First-principles data

Within r²SCAN+D3(BJ), a nanosheet of ordered SnS₀.₅Se₁.₅ (Cm, No. 8) (1L) (remark: doubtful) is found to have a valence band maximum below the vacuum level of 6.34 eV.
Cobalt replacing nickel in LaSc₂Ni (P4/mmm, No. 123) (1 out of 8) was studied in MS-PBEl, where its DOS within ~0.4 eV of EF equals 1.069 states/eV per atom.
Within r²SCAN+SOC, copper replacing silver in Ag₂V₃S₆Te (P6̄2m, No. 189) (1 out of 6) is found to have a DOS within ~0.4 eV of EF of 0.445 states/eV per atom.
The (010) surface plane of TiV₆Mo₅ (Cmmm, No. 65) (6.5 Å thick layer) was studied in r²SCAN+SOC, where its calculated energy gap equals 0.00 eV.
Bismuth replacing tellurium (site 3 of 3) in ordered HfNbS₂.₅Te₁.₅ (Pm, No. 6) (1 out of 6) was studied in HSE06+D3(BJ), where its substitution energy E_sub equals 1.27 eV.
A neutral Si vacancy (next to 8 Mo and 2 Si) in NbVMo8Si6 (C2) (32-atom cell, from the pure elements) was studied in PBEsol, where its defect formation enthalpy ΔHf equals 2.58 eV.
Within HISS, Mg₂HfGa₅ (I4/mmm, No. 139) is found to have a calculated energy gap of 0.00 eV.
PtRu₃Al₄ (P4/mmm, No. 123) was studied in PBEsol, where its volume per atom equals 13.4 Å3/atom.